DFT results

harmonic transition-state theory on optB88-vdW//rev-vdW-DF2 run on the reaction ZnF* + H* → Zn* + HF* on Mo(110) (remark: the same calculation in rev-vdW-DF2 missed its lab check on barriers; probably too high; only an estimate, as no saddle converged) finished: log10 of the forward rate coefficient in s⁻¹ per surface site at 200 °C, for unit coverages of the reactants = -3.1, log10 of the forward rate coefficient in s⁻¹ per surface site at 300 °C, for unit coverages of the reactants = 0.2, log10 of the forward rate coefficient in s⁻¹ per surface site at 400 °C, for unit coverages of the reactants = 2.5, log10 of the site-normalized backward rate constant in s⁻¹ at unit coverages, 300 °C = 12.0
r2SCAN run on Ti self-diffusion along the (10-11)[1-210] STGB in hcp Ti (remark: this method missed its lab check) finished: Ti self-interstitial atom formation energy = 1.89 eV
r2SCAN+rVV10 run on polar Pca2₁ HfO2 containing La on 12.5% of cation sites together with compensating O-site vacancies on 3.12% of O sites, (001) film at 0% biaxial strain, one quasi-random Hf28La4O62 cell, single domain, axis 1 the long one and 3 along the polarization as counted from fluorite (remark: not checked against measurements) finished: stiffness coefficient C44 = 78 GPa, stiffness coefficient C55 = 66 GPa, stiffness coefficient C66 = 86 GPa
LAK + Boltzmann transport run on atomically smooth, adsorbate-free Si-terminated PtSi(001) with the MnP structure, cut with its top layer 0.98 Å above the next (Si) layer, primitive surface cell (remark: the same calculation in r2SCAN missed its lab check on pure metals) finished: complement of the specularity parameter, 1 - p (0 for specular scattering) = 0.199, resistivity increase due to surface scattering times film thickness, per surface, for thick films, averaged over the direction of current flow = 4.90 μΩ cm nm, excess resistivity × film thickness per surface, thick-film limit, for current flow along [010] = 7.98 μΩ cm nm, excess resistivity × film thickness per surface, thick-film limit, for current flow along [100] = 1.89 μΩ cm nm, unrelaxed 1 − p, with p the Fuchs specularity parameter (0 for specular reflection) = 0.149, resistivity size-effect coefficient per surface, Δρ × t, thick-film limit, diffuse limit (p = 0) = 24.66 μΩ cm nm
r2SCAN+rVV10//rev-vdW-DF2 run on cyclo[CH2CH2CH2CH2CH](ads) on TiSi(210) (Si-terminated, axis convention b < c < a) (remark: the same calculation in rev-vdW-DF2 missed its lab check) finished: ΔE_f [CH4(g)/H2(g) reference] = 4.05 eV
HSE06 on r2SCAN geometries run on In-Ga-Zn oxide (amorphous, 1:3:2 metal atomic ratio), O atom (bonded to 1 In and 3 Zn; 2.80 Å from the defect) at an O vacancy holding one H (charge +1; as H on metal; the missing O was bonded to 2 Ga and 1 Zn; nearest metals Ga at 1.7 Å, Zn at 1.9 Å, Ga at 2.1 Å, Ga at 2.9 Å and In at 3.5 Å) (remark: such values missed their lab check; a learned potential made the glass) finished: ¹⁷O C_Q = 1.83 MHz
HSE06+rVV10 on r2SCAN+rVV10 geometries run on single Ni adatom on free-standing monolayer h-BN with one B monovacancy under 6% biaxial tensile strain (remark: the same calculation in r2SCAN+rVV10 missed its lab check) finished: maximum binding energy over all sites, relative to the free atom (positive = bound) = 7.52 eV, energy change from an adatom on the pristine sheet to the most stable site = -6.93 eV
optB88-vdW//rev-vdW-DF2 run on CH3CHC(C)O adsorbed on Ru(10-15) (remark: the same calculation in rev-vdW-DF2 missed its lab check) finished: reaction energy to form it from the gases CH4, H2O and H2 = 2.47 eV
PBEsol ΔSCF on HSE06 geometries run on HfO2 (monoclinic, (001) orientation) on SiO2 (amorphous), O atom (bonded to 1 Si at 1.65 Å and 2 Hf at 2.09 to 2.12 Å; 2.4 Å from the defect's centre; 0.2 Å into the monoclinic HfO2 from the interface) at an O vacancy (charge 0; 2.6 Å into the monoclinic HfO2 from the interface) in a stack (remark: atoms' shifts narrowly missed their lab check; one small model of the interface) finished: ΔBE of O 1s (reference: mean line inside monoclinic HfO2, defect absent) = 0.50 eV, O 1s core-level shift in the initial-state approximation, referenced to the average over interior sites of defect-free m-HfO2 = -0.02 eV, O 1s core-level shift due to final-state effects, taking as reference the mean line inside the defect-free monoclinic HfO2 layer = 0.52 eV
r2SCAN+rVV10 run on a 4-atom Sn cluster on α-cristobalite SiO2(101) with 4.9 single silanols per nm², lowest heaped or upright form finished: min. d(Sn–Sn), intracluster = 2.79 Å, d_min to surface O = 2.40 Å, total Bader charge of the cluster = 0.12 e, μ_spin(cluster), Hirshfeld = 0.0 Bohr magnetons, cluster adhesion energy referenced to the unrelaxed gas-phase cluster in its supported shape (positive means bound) = 0.80 eV
r2SCAN run on monoclinic (P21/c) ZrO2 with uncompensated vacancies on 3.12% of the O sites, stress-free, Zr32O62 cell (remark: not checked against measurements) finished: average low-frequency dielectric constant at constant strain = 20.4, direction-averaged optical permittivity = 5.46, smallest principal component of the clamped static dielectric tensor = 16.6, intermediate principal static dielectric constant at constant strain = 21.4, ε_max^S (static, largest principal value) = 23.1
r2SCAN run on InGaZnO4 (IGZO) (space group P2/m), point defect Os_{Ga}, with its cations ordered, in its lowest form at each charge (remark: not checked against measurements) finished: Ω_rel for q = +3 with E_F at the valence-band maximum = 16.3 Å³, relaxation volume for q = +3, E_F at the CBM = 25.8 Å³
PBEsol run on BaCu2Ga (space group R-3m) finished: a_hex = 4.247 Å, c_hex = 16.739 Å
ωB97M-V/C-PCM//B3LYP-D4 with no outer waters and a literature proton hydration energy run on the aqueous equilibrium [Fe(C2H3O2)(H2O)5]²⁺ ⇌ [Fe(C2H3O2)(OH)(H2O)4]⁺ + H⁺, ligand, in any protonation state: acetate (remark: the same calculation in ωB97M-V/SMD missed its lab check) finished: acidity constant pK_a at 25 °C = -8.1
RPBE//r2SCAN+rVV10 run on clean strained Si(001)-(2×1), ε_∥ = −3.0%, reaction 2 Bi (top layer) → Bi2(g) + a dimer vacancy (desorption of a group V dimer) at the two atoms of one dimer (bare Bi and bare Bi), 2.22 nm² cell (remark: not checked against measurements; its electronic state is in doubt) finished: reaction energy to the separated products = 3.42 eV
r2SCAN+rVV10 run on a free-standing (010) film of 8 cation layers cut from polar orthorhombic (Pca21) Hf0.5Zr0.5O2, polar axis c, Hf and Zr in alternate planes, with 2 H2O taken up on each face per 27 Å² cell (remark: the same calculation in HSE06 missed its lab check; sensitive to the arrangement of H; the k-mesh can miss a band edge) finished: E_vac − E_VBM(bulk) averaged over both surfaces = 6.99 eV
HSE06 on r2SCAN geometries run on In-Ga-Zn oxide (amorphous, 1:2:1 metal atomic ratio), O atom (bonded to 3 Ga and 1 Zn at 1.87 to 2.15 Å), defect-free, quenched sample 3 (remark: such values missed their lab check; a learned potential made the glass) finished: ¹⁷O C_Q = 3.70 MHz
ωB97M-V/SMD//B3LYP-D4 run on F⁻-induced Si–Si bond scission in the silicon model cluster SiH(SiH3)2–SiH3 in water, 3 further explicit waters, etchant at 1 mol/L, direct path with no adduct (remark: this method missed its lab check) finished: ΔE‡_elec(gas) contribution to ΔG‡ (25 °C) = -3.1 kJ mol⁻¹, ΔΔG‡_solv (continuum model, 25 °C) = 65.3 kJ mol⁻¹, ZPE contribution to ΔG‡ at 25 °C = 0.8 kJ mol⁻¹, thermal enthalpy term in the activation free energy at 25 °C = 2.0 kJ mol⁻¹, −TΔ‡S (25 °C) = 50.2 kJ mol⁻¹
TASK run on an O vacancy near the interface of SiO2 on 4H-SiC(1-100), 4.6 Å into the amorphous SiO2 from interface 2, at a site bonded to 2 Si (remark: one site in one model; one charge is only metastable; the same calculation in HSE06 missed its lab check) finished: thermodynamic charge-state transition energy (0/-1) measured from the valence band top of 4H-SiC = 3.40 eV, thermodynamic charge-state transition energy (-1/-2) measured from the valence band top of 4H-SiC = 3.85 eV
r2SCAN run on TiN(001)/m-ZrO2(010)/TiN(001) stack, N atom (bonded to 5 Ti at 2.12 to 2.27 Å and 1 Zr at 2.27 Å; in the electrode's outer plane) in a stack (remark: one small model of the interface; the stack has a lower, rebuilt form; the stack's own moments are left out) finished: Bader atomic charge Q_B(N) in the electronic ground state = -1.83 e
ωB97M-V//ωB97X-D3(BJ) run on gas-phase dissociative ionization e⁻ + AlEt3 → AlEt2⁺ + C2H5 + 2 e⁻ (remark: not checked against measurements) finished: thermodynamic threshold energy at 0 K = 9.26 eV
HSE06 run on tetragonal BTO (space group P4mm), point defect Rh_{Ti} (remark: the perfect host is probably unstable at 0 K) finished: nearest-neighbor Rh-O distance (charge state -3) = 2.21 Å, displacement of Rh from the lattice site in charge state -3 = 0.11 Å
HSE06 run on InAs (indium arsenide), point defect Ba_{In}, with the pure elements as reservoirs (remark: not converged with the cell's size; not checked against measurements) finished: defect formation energy E^f for a mid-gap Fermi level = 0.82 eV, most stable charge state with the Fermi level at midgap = 1 e, defect formation energy at the valence band maximum (q = +1) = 0.60 eV
PBE0-D3(BJ)/SMD//B3LYP-D4 with 12 explicit outer waters run on reaction [Ce(HO2)2(H2O)5]²⁺ + HO2⁻ ⇌ [Ce(HO2)3(H2O)4]⁺ + H2O in aqueous solution, ligand, in any protonation state: peroxide (remark: the same calculation in ωB97M-V/SMD missed its lab check; the method's mean absolute error on like measurements is 2.2 log units) finished: base-10 logarithm of the binding constant K at 25 °C = 7.7